Simulation summary

crystal; case; method; remark; E_act vs. separately adsorbed reactants [eV]
reaction of adsorbed MoCl5 with adsorbed SiH3 to form adsorbed MoCl4 and SiH3Cl on Mo(110); -; RPBE//rev-vdW-DF2; "only an estimate, as no saddle converged; further bonds break past the saddle"; 0.63
elementary step AlH(CH3)2Br* + TiBr3* → Ti(CH3)Br3* + AlH(CH3)Br* on Al-terminated Al3Ti(110); -; optB88-vdW//rev-vdW-DF2; "the same calculation in rev-vdW-DF2 missed its lab check; the program warned about an electronic state"; 0.41
reaction IrCp(CO)2* + O* → IrCp(CO)* + CO2* on Ir(211); -; r²SCAN+rVV10//rev-vdW-DF2; "the same calculation in rev-vdW-DF2 missed its lab check; a pose with a barely broken bond is lower; a lower path, on which other bonds change too, may exist; only an estimate, as no saddle converged"; 1.96
reaction Rh(C2H4)2(acac)* + O* → Rh(C2H4)2* + CH3C(O)2CHC(CH3)O* on Rh(211); acac: acetylacetonate; rev-vdW-DF2; "this method missed its lab check; only an estimate, as no saddle converged"; 0.60
CH3C(CH3)O* + O* -> CH3C(CH2)O* + OH* on Ru (0001); -; optB88-vdW//rev-vdW-DF2; "the same calculation in rev-vdW-DF2 missed its lab check; the barrier may be too low, as DFT didn't follow the whole path"; 0.96
elementary step Al(CH3)2* + TaF5* → Al(CH3)2F* + TaF4* on Al-terminated Al3Ta(110); -; rev-vdW-DF2; this method missed its lab check; 0.04